Calculated properties

non-crystalline In–Ga–Zn oxide with [In]:[Ga]:[Zn] = 1:2:1, O atom (bonded to 1 Ga and 2 Zn; to 1 In, 1 Ga and 1 Zn without the defect; 2.83 Å from the defect) at interstitial H (charge -1; as a hydroxyl; nearest metals Zn at 2.3 Å, Zn at 2.4 Å, Ga at 2.6 Å, Zn at 2.8 Å and Ga at 3.1 Å); LAK on r2SCAN geometries (remark: such values missed their lab check; a learned potential made the glass; metals trap two of the electrons, and in HSE06 such forms are almost never as stable as charge +1); ¹⁷O C_Q 5.06 MHz
corundum (aluminum(III) oxide), interstitial Mo, total magnetic moment 3 μB for q = +3 and 2 μB for q = +2; DD-r2SCAN (remark: the same atoms are lower as another defect; such barriers missed their lab check, and real ones can be far lower); classical hole capture barrier at charge +2 from the configuration coordinate diagram 1.34 eV; Marcus barrier for valence-band hole capture by the +2 charge state 1.14 eV
Br-terminated Si(100)-(2×1), one Br per dimer atom, after substituting F for 3.4 Br per nm², reaction Br(surface) + 1/2 F2(g) → F(surface) + 1/2 Br2(g), cell area 1.18 nm²; RPBE//r2SCAN+rVV10 (remark: r2SCAN+rVV10 missed its lab check on metals); mean reaction energy between zero coverage and this coverage -2.56 eV
hydroxylated α-cristobalite SiO2(101) (single silanols, 4.9 OH/nm²), band of the antisymmetric Si-O stretch of O bonded to two Si (one mode per cell) at the reacting site before the step O-SiMe3* + SiH(NMe2)3 → O-SiH(NMe2)2* + SiMe3(NMe2) (earlier: SiMe3(NMe2) binds at O-H and loses NMe2 as HNMe2), simulation cell of 1.6 nm²; DFT-PBEsol (remark: not checked against measurements; rough, from few k-points); in-plane infrared intensity I_x + I_y per cell 14 km/mol
non-crystalline In-Ga oxide of metal composition In:Ga = 1:5, O atom (bonded to 1 In and 2 Ga; 3.86 Å from the defect) at interstitial H (charge -1; as H on metal; nearest metals In at 1.8 Å, In at 2.0 Å, Ga at 2.8 Å, Ga at 2.8 Å and In at 3.2 Å); LAK on r2SCAN geometries (remark: such values missed their lab check; a learned potential made the glass; usually not the lowest form at this charge; includes a lasting rearrangement of the glass); ¹⁷O C_Q 6.12 MHz
single Co adatom on the Al(111) surface whose outermost layer is one-quarter Mo; DFT-PBEsol (remark: the same calculation in r2SCAN+rVV10 missed its lab check on metal adatoms; functionals disagree on its spin; the added element's arrangement is assumed; one such structure, met by chance); adsorption energy of the atom from vacuum, after it has incorporated into or reconstructed the surface -5.817 eV
an N dangling bond (backed by two Si) near the interface of Si3N4 on the polar faces of Al0.25Ga0.75N, 2.8 Å into the amorphous Si3N4 from interface 1, the metal face, (0001), of Al0.25Ga0.75N against Si3N4; HISS (remark: one site in one model; shallow levels aren't counted); stable charge state q at E_F = E_V (Al0.25Ga0.75N) 1 e; stable charge q at the Al0.25Ga0.75N conduction-band edge Fermi level position -1 e
germanium-I, Ga-vacancy complex, at the measured lattice, charge 0, spin 1/2, about Cs symmetry, nucleus: Ga with 3 Ge at 2.42 to 2.43 Å, part of the defect, 3.98 Å from the atom with the most spin; PBEsol on HSE06 geometries (remark: sensitive to the k-mesh); site spin magnetisation (Voronoi-cell integration) 0.012 electrons
Si-Si bond cleavage in SiH2(SiH3)-SiH3 (a cluster model of silicon) by HF2⁻ in aqueous solution, plus 2 explicit H2O, etchant conc. 1 M, proceeding associatively; DLPNO-CCSD(T)/CBS//B3LYP-D4 plus ωB97M-V/SMD solvation (remark: this method missed its lab check); ΔG_RC relative to isolated reactants (T = 25 °C) 31.7 kJ/mol; free energy of the Si–F bond-forming transition state TS1 relative to the isolated reactants at 25 °C 78.3 kJ/mol; free energy of intermediate 1 (adduct) at 25 °C with respect to the separated reactants 71.4 kJ/mol; Gibbs free energy change at 25 °C from the separated reactants to the second intermediate, with the bond broken and a new group bonded to the central atom 104.0 kJ/mol; G(TS3) − G(separated reactants) at 25 °C for forming the Si–O bond with 2 H transfers 113.0 kJ/mol; G_rel of the product complex (25 °C, reference: infinitely separated reactants) -63.7 kJ/mol
non-crystalline In-Ga oxide of metal composition In:Ga = 3:1, In atom (bonded to 5 O; 3.44 Å from the defect) at interstitial H (charge +1; as a hydroxyl; nearest metals In at 2.5 Å, In at 2.7 Å, In at 2.9 Å, In at 3.2 Å and In at 3.3 Å); DFT (r2SCAN) (remark: not checked against measurements; a learned potential made the glass; without the cell's charged background, about 0.2 eV higher per unit of positive charge; with the core hole its sign may differ); In 1s binding energy shift in the initial-state approximation, relative to the In mean in the pristine film -0.15 eV; initial-state indium 1s core-electron binding energy minus that of the same atom without the defect 0.02 eV
non-crystalline Ga-Zn oxide of metal composition Ga:Zn = 1:1, O atom (bonded to 2 Ga and 1 Zn; 3.25 Å from the defect) at interstitial H (charge -1; as a hydroxyl; nearest metals Zn at 2.2 Å, Zn at 2.3 Å, Zn at 2.4 Å, Zn at 2.5 Å and Zn at 2.8 Å); DFT (r2SCAN) (remark: such values missed their lab check; a learned potential made the glass; metals trap two of the electrons; includes a lasting rearrangement of the glass); ¹⁷O C_Q 5.90 MHz; EFG asymmetry parameter η 0.30
reactant complex of the gas-phase abstraction Ta((CH3)3CN)(N(CH3)2)3 + CH3 → Ta((CH3)3CN)(CH3NCH2)(N(CH3)2)2 + CH4, S = 1/2; ωB97M-V//ωB97X-D3(BJ) (remark: not checked against measurements); enthalpy minus the summed enthalpies of the isolated reactants, all at 298 K -4.7 kJ/mol
gaseous HfCp(NH2), name: amido(cyclopentadienyl)hafnium; G0W0@ωB97X-D3(BJ)//ωB97X-D3(BJ) (remark: not checked against measurements; spin-contaminated); ionization energy of occupied level 1, counted from the highest, degenerate levels grouped 6.0 eV; ionization energy of occupied level 2, counted from the highest, degenerate levels grouped 8.9 eV; ionization energy of occupied level 3, counted from the highest, degenerate levels grouped 9.2 eV; ionization energy of occupied level 4, counted from the highest, degenerate levels grouped 9.7 eV; ionization energy of occupied level 5, counted from the highest, degenerate levels grouped 12.2 eV; ionization energy of occupied level 6, counted from the highest, degenerate levels grouped 13.3 eV
WS2, recoiling W atom, 2H polytype, bonded to 6 S, 150-atom cell at 0 K, at r2SCAN+rVV10's lattice, kicked about 3° off the line of one of its bonds, towards that neighbour, 3° from pointing at a bonded neighbour, 130° from the c axis, on a line that passes 0.1 Å from the S atom 2.4 Å ahead, one trajectory after a recoil of 27.1 eV; PBEsol on r2SCAN geometries (remark: not checked against measurements); trajectory maximum of E_pot − E_pot(perfect crystal) 20.46 eV
rutile TiO2 [P42/mnm], Pd on Ti's site, net spin 1 μB at charge +1 and 0 μB at charge 0; DD-r2SCAN (remark: the same atoms are lower as another defect; depends on the cell's size); generalized coordinate change ΔQ, charge states +1/0 2.86 amu^½ Å; maximum atomic displacement between charge states +1 and 0 0.19 angstrom
reaction Mo(CH2CHCH2)Cp(CO)2* + O* → Mo(CH2CHCH2)(CO)2* + cyclo[CH(O)CHCHCHCH]* on Mo(110) precovered with 9.1 O per nm², A = 1.75 nm²; rev-vdW-DF2 (remark: this method missed its lab check on clean surfaces' barriers; the layer rearranges into a higher form than its reference, and a lower one may exist; the barrier may be too low, as DFT didn't follow the whole path; only an estimate, as no saddle converged); E_TS − E_IS, with the reactants adsorbed separately as the initial state 3.63 eV
tantalum(III) nitride [Fm-3m], free-standing 0.38 nm thick (111) film, thickness 3 atomic layers, two Ta-terminated surfaces, T = 300 K, I ∥ [10-1]; RPBE on rescaled r2SCAN geometries (remark: not checked against measurements); ballistic conductance per unit width G/W 5.36 G₀/nm; ballistic conductance normalised to cross-sectional area 1.08 ×10¹⁵ S/m²; ballistic G/A as a fraction of the bulk value 0.669; ratio of electrical conductivity to that of the bulk for a common constant relaxation time 0.425
Ag at the fcc Cu Σ13(431)[-111] STGB, replacing Cu, 3.07 solute atoms per nm²; DFT (r2SCAN); min. Ag-Cu interatomic distance, d_min 2.60 angstrom; net Bader charge of the Ag solute atom -0.06 e; normal expansion relative to the clean grain boundary 0.12 angstrom
IrAl [Pm-3m], vacancy-mediated migration of Ge, substituting for Ir, as a complex with a vacant Ir site; DFT (r2SCAN) (remark: not checked against measurements; the ideal crystal is unstable in this method; an upper bound; activation energies built on it missed their lab check); migration barrier in all three dimensions 4.64 eV; highest saddle-point energy for solute jumps, relative to the most stable solute–vacancy pair 1.10 eV
gaseous Os(OH)3, name: trihydroxoosmium; binary-encounter-Bethe (BEB) theory on G0W0 levels//ωB97X-D3(BJ) (remark: not checked against measurements); peak electron-impact total ionization cross section (TICS) 13.0 Å²; electron energy E_max at peak ionization cross section 81 eV
w-indium mononitride, Hf at the In position, in the q = +1 charge state; DFT-PBEsol (remark: the host's gap nearly or wholly closes in this functional); Hf self-force constant along the softest principal axis 23.9 eV/Å²; on-site force constant of Hf along the intermediate principal axis 25.7 eV/Å²; Hf self-force constant along the stiffest principal axis 25.7 eV/Å²
the reaction Rh(C2H4)2(acac)* → Rh(C2H4)(acac)* + C2H4* on Rh(100), acac: acetylacetonate; harmonic transition-state theory on RPBE//rev-vdW-DF2 (remark: DFT didn't follow the whole path); log10(k_f/s⁻¹) at 200 °C 11.7; log10(k_f/s⁻¹) at 300 °C 11.9; log10(k_f/s⁻¹) at 400 °C 12.1; base-10 logarithm of the per-site reverse rate constant in s⁻¹ at 300 °C and unit coverages 1.0; log10 of the fraction of gas-phase collisions with the surface that lead to reaction at 300 °C -7.0
earliest transition state on the aqueous ClO⁻ oxidation path of the Ge-Si bond of the SiGe cluster GeH(SiH3)(OH)-SiH3, 3 further explicit waters, etchant at 1 mol/L, multistep oxidation; at this point: Si-O forms; B3LYP-D4/C-PCM; d(Ge–Si) for the bond to the leaving group 2.402 angstrom; magnitude of the imaginary wavenumber 75 1/cm
4H-carborundum, Cl at the C position next to B at the C position, 4H polytype, charge -1, spin 1/2, on the hexagonal site of C and the quasi-cubic site of C, about C1 symmetry, nucleus: Si with 4 C at 1.89 to 1.90 Å and 1 Si at 2.65 Å, 2.65 Å from the atom with the most spin; hybrid DFT (HSE06); site spin magnetisation (Voronoi-cell integration) 0.057 electrons; s contribution to the site's PAW-sphere spin magnetisation 0.003 electrons; integrated p spin density inside the atomic PAW sphere 0.001 electrons; d-orbital spin population in the atom's PAW sphere 0.014 electrons
TaBr/TaSi2(10-12) (Si-terminated, Si precoverage 15.7 nm⁻²), A = 1.53 nm²; rev-vdW-DF2 (remark: this method missed its lab check on clean surfaces; the layer has a lower arrangement that the search missed; the layer is metastable); energy of formation from Ta(s), HBr(g) and H2(g) -2.43 eV
hafnium substituting for indium near the interface of amorphous HfO2 on amorphous In2O3, layer: amorphous In2O3, distance from interface 1: 4.1 Å, bonded atoms: 6 O; hybrid DFT (HSE06) (remark: one site in one model; shallow levels aren't counted); equilibrium charge state over the entire bandgap of amorphous In2O3 1 e
interstitial chlorine in low-density amorphous InGaZnO4 (5.53 g/cm³), site average; HSE06 (relaxed in HSE06) (remark: a learned potential made the glass; not checked against measurements; a lower hop is often missed; one hop doesn't show how mobile it is); lowest Cl hopping barrier, q = -1 1.00 eV
wurtzite ZnO alloyed with Na and Y at 16.7% and 16.7% of the cation sites, respectively, fully relaxed Zn32Na8Y8O48 supercell, one special quasi-random structure; DFT-PBEsol (remark: not checked against measurements); a lattice parameter 3.394 angstrom; unit-cell dimension along the c axis 5.171 angstrom
tetragonal rutile tin(IV) oxide, Tc at the Sn position, charge +2, spin 1/2, about D2h symmetry, nucleus: O with 3 Sn at 2.04 to 2.10 Å, 3.78 Å from the atom with the most spin, mean of 4 alike; hybrid DFT (HSE06); integrated p spin density inside the atomic PAW sphere 0.008 electrons
gaseous SiCl3(NEtMe), name: trichloro(ethylmethylamino)silane; binary-encounter-Bethe (BEB) theory on G0W0 levels//ωB97X-D3(BJ) (remark: not checked against measurements); ionization rate constant K_iz for Maxwellian electrons at T_e = 2 eV 4.1e-16 m³/s; ionization rate constant K_iz for Maxwellian electrons at T_e = 3 eV 3.9e-15 m³/s; ionization rate constant K_iz for Maxwellian electrons at T_e = 5 eV 2.9e-14 m³/s; ionization rate constant K_iz for Maxwellian electrons at T_e = 10 eV 1.6e-13 m³/s
vacuum-separated Hf0.5Zr0.5O2 (010) slab containing 6 cation planes and constructed from the non-centrosymmetric orthorhombic structure (space group Pca2_1), polar axis c, Hf and Zr in alternate planes, 2×1 cell, bare, doped with 1 La for Hf and 1 interstitial H per 53 Å² cell, dopants in the middle layers; r2SCAN+rVV10 (remark: not checked against measurements; the doped film is only metastable; includes a lasting rearrangement of the host); layer-resolved mean bond-vector change on doping, cation layer 1 from either surface, face-averaged 0.14 angstrom; layer-resolved mean bond-vector change on doping, cation layer 2 from either surface, face-averaged 0.26 angstrom; layer-resolved mean bond-vector change on doping, cation layer 3 from either surface, face-averaged 0.21 angstrom
non-crystalline In-Zn oxide of metal composition In:Zn = 2:1, In atom (neighbours O at 2.04, 2.15, 2.16, 2.21 and 2.24 Å; nearest metal Zn at 3.15 Å; 2.49 Å from the defect) at an O vacancy (charge +2; the missing O was bonded to 3 In and 1 Zn; nearest metals Zn at 2.0 Å, In at 2.4 Å, In at 2.5 Å, In at 2.6 Å and In at 3.3 Å); r2SCAN ΔSCF (remark: not checked against measurements; a learned potential made the glass; without the cell's charged background, about 0.2 eV higher per unit of positive charge); XPS chemical shift ΔE_b of the In 3d level relative to its mean in the defect-free film 0.23 eV